First-principles data

Q: What does r²SCAN with HSE06 band edges give for a Sb dopant on a Te site in hexagonal BaGeTeO6 (space group #188) (remark: further charges may be stable)?
A: The unpaired electrons (charge 0) is 1 and the unpaired electrons (charge -1) is 0.00.

Task: estimate the r²SCAN with HSE06 band edges result for a Ti dopant on a Ta site in alumotantite (AlTaO4) (remark: further charges may be stable).
Answer: unpaired electrons (charge 0) 1, unpaired electrons (charge -1) 0.00 and unpaired electrons (charge -2) 1

Task: estimate the r²SCAN with HSE06 band edges result for the O self-interstitial in tetragonal KAgO (space group #139).
Answer: unpaired electrons (charge +1) 1 and unpaired electrons (charge -1) 1

Task: estimate the r²SCAN with HSE06 band edges result for the Sc self-interstitial in orthorhombic CaSc2S4 (space group #62) (remark: further charges may be stable).
Answer: unpaired electrons (charge +3) 0.00, unpaired electrons (charge +2) 1 and unpaired electrons (charge +1) 2

Task: estimate the r²SCAN with HSE06 band edges result for Nb on Ti's site in Sr2TiO(PO4)2 (space group Cc) (remark: further charges may be stable).
Answer: unpaired electrons (charge +1) 0.00 and unpaired electrons (charge 0) 1

Task: estimate the r²SCAN with HSE06 band edges result for a C dopant on a Sb site in monoclinic MgTa2Ir3Sb3 (space group #9) (site 4a: 0.25 0.25 0.26).
Answer: unpaired electrons (charge 0) 1 and unpaired electrons (charge -1) 0.00

Task: estimate the r²SCAN with HSE06 band edges result for the Si self-interstitial in monoclinic Ag2SiSe3 (space group #14) (remark: further charges may be stable).
Answer: unpaired electrons (charge +2) 0.00, unpaired electrons (charge 0) 0.00 and unpaired electrons (charge -1) 1

Q: What does r²SCAN with HSE06 band edges give for an Al dopant on a Ge site in monoclinic Zn2GeSiN4 (space group #4) (remark: further charges may be stable)?
A: The unpaired electrons (charge 0) is 1 and the unpaired electrons (charge -1) is 0.00.